Calculated properties

Sr2Ti3O8 (C2/m, No. 12) by DFT (r2SCAN) => calculated density 4.29 g/cm³